Calculated properties

* gaseous FNO, name: nitrosyl fluoride: binary-encounter-Bethe (BEB) theory on G0W0 levels//ωB97X-D3(BJ) (remark: not checked against measurements) 200 eV total electron ionisation (EI) cross-section 3.80 Å², 500 eV total electron ionisation (EI) cross-section 2.49 Å², 1000 eV total electron ionisation (EI) cross-section 1.58 Å²
* gaseous TiF3Cl, name: chlorotrifluorotitanium: binary-encounter-Bethe (BEB) theory on G0W0 levels//ωB97X-D3(BJ) (remark: not checked against measurements) 200 eV total electron ionisation (EI) cross-section 8.41 Å², 500 eV total electron ionisation (EI) cross-section 5.38 Å², 1000 eV total electron ionisation (EI) cross-section 3.39 Å²
* gaseous BF3(NHMe2), name: (dimethylamine)trifluoroboron: binary-encounter-Bethe (BEB) theory on G0W0 levels//ωB97X-D3(BJ) (remark: not checked against measurements) 200 eV total electron ionisation (EI) cross-section 11.1 Å², 500 eV total electron ionisation (EI) cross-section 7.01 Å², 1000 eV total electron ionisation (EI) cross-section 4.38 Å²
* gaseous CHF2CHF2, name: 1,1,2,2-tetrafluoroethane: binary-encounter-Bethe (BEB) theory on G0W0 levels//ωB97X-D3(BJ) (remark: not checked against measurements) 200 eV total electron ionisation (EI) cross-section 7.74 Å², 500 eV total electron ionisation (EI) cross-section 5.11 Å², 1000 eV total electron ionisation (EI) cross-section 3.26 Å²
* gaseous CrO2H2, name: dihydridodioxochromium: binary-encounter-Bethe (BEB) theory on G0W0 levels//ωB97X-D3(BJ) (remark: not checked against measurements) 200 eV total electron ionisation (EI) cross-section 6.22 Å², 500 eV total electron ionisation (EI) cross-section 3.97 Å², 1000 eV total electron ionisation (EI) cross-section 2.50 Å²
* gaseous N2F4, name: tetrafluorohydrazine: binary-encounter-Bethe (BEB) theory on G0W0 levels//ωB97X-D3(BJ) (remark: not checked against measurements) 200 eV total electron ionisation (EI) cross-section 7.28 Å², 500 eV total electron ionisation (EI) cross-section 4.88 Å², 1000 eV total electron ionisation (EI) cross-section 3.13 Å²